r²SCAN run on tetragonal SmMn2Ge2 (I4/mmm, #139) finished: bulk modulus = 84 GPa
r²SCAN run on Ba2Sr6RhPt (Fm-3m) finished: states at the Fermi level per eV per atom of its element (Ba 5d) = 0.80, states at the Fermi level per eV per atom of its element (Sr 4d) = 0.49, states at the Fermi level per eV per atom of its element (Rh 4d) = 0.18, states at the Fermi level per eV per atom of its element (Pt 5d) = 0.067
r²SCAN run on La8Si5Bi (I-4) finished: permittivity at 633 nm (ε1) = 5.8, permittivity at 633 nm (ε2) = 14
HSE run on triclinic Sr3La2Co4FeO15 (P1, #1) finished: sizes of the largest moments within atomic spheres (Fe) = 3.75 μB, sizes of the largest moments within atomic spheres (Co) = 2.75 μB, sizes of the largest moments within atomic spheres (O) = 0.18 μB
r²SCAN run on Hf6Co16Si7 (Fm-3m) finished: electrons per atom (filled shells, Hf 5d) = 3.1, band centre from the Fermi level (filled shells, Hf 5d) = -2.55 eV, electrons per atom (filled shells, Co 3d) = 7.9, band centre from the Fermi level (filled shells, Co 3d) = -2.14 eV, electrons per atom (filled shells, Si 3p) = 3.1, band centre from the Fermi level (filled shells, Si 3p) = -4.35 eV
r²SCAN run on tetragonal Y2Ni4PtAs3 (P-4m2, #115) finished: formation energy = -0.80 eV/atom
r²SCAN run on tetragonal Ti4Nb4Zn (I4/mmm, #139) finished: elastic constant (C11) = 202 GPa, elastic constant (C12) = 96.3 GPa, elastic constant (C13) = 120 GPa, elastic constant (C33) = 184 GPa, elastic constant (C44) = 45.6 GPa, elastic constant (C66) = 50.4 GPa
r2SCAN+rVV10 run on tetragonal Tl2PtI4 (P4/mmm, #123) finished: electron density of states mass = 0.66 m_e, effective density of conduction states at 300 K = 1.4e+19 per cm³, distance to the next conduction band = 2.19 eV, hole mass = 0.53 m_e, hole density of states mass = 0.50 m_e, effective density of valence states at 300 K = 8.8e+18 per cm³
r2SCAN shifted to the HSE06 gap run on monoclinic Bi3MnS6 (P21/m, #11) finished: refractive index at long wavelengths = 3.32, electronic permittivity = 11.0, refractive index at 589 nm = 3.75, birefringence at long wavelengths = 0.351, birefringence at 589 nm = 0.591, onset of direct absorption at 1 per μm = 1.27 eV
r²SCAN run on hexagonal Bi(BF4)3 (P63/m, #176) finished: formation energy = -2.93 eV/atom
r²SCAN run on Hf4RhPd3 (Pm) finished: electrons per atom (filled shells, Hf 5d) = 2.9, band centre from the Fermi level (filled shells, Hf 5d) = -2.61 eV, electrons per atom (filled shells, Rh 4d) = 8.3, band centre from the Fermi level (filled shells, Rh 4d) = -3.17 eV, electrons per atom (filled shells, Pd 4d) = 9.1, band centre from the Fermi level (filled shells, Pd 4d) = -4.17 eV
r²SCAN run on orthorhombic Ca2Au3Sb (Pmm2, #25) finished: states at the Fermi level per eV per atom of its element (Ca 3d) = 0.32, states at the Fermi level per eV per atom of its element (Au 5d) = 0.046, states at the Fermi level per eV per atom of its element (Sb 5s) = 0.034, states at the Fermi level per eV per atom of its element (Sb 5p) = 0.40
HSE run on tetragonal NaLiS (P4/nmm, #129) finished: computed band gap = 4.21 eV
r2SCAN+U run on orthorhombic NaMnBrCl2 (Cmcm, #63) finished: mean electron effective mass = 2.00 m_e
r2SCAN + SOC run on monoclinic YAtBr2 (C2/m, #12) finished: valence spin splitting = 0.00 meV, valence spin splitting coefficient α = 0.00 eV Å, conduction spin splitting = 0.00 meV, conduction spin splitting coefficient α = 0.00 eV Å
r2SCAN+rVV10 run on monoclinic TlCrGeSe3 (P21/m, #11) finished: formation energy = -0.56 eV/atom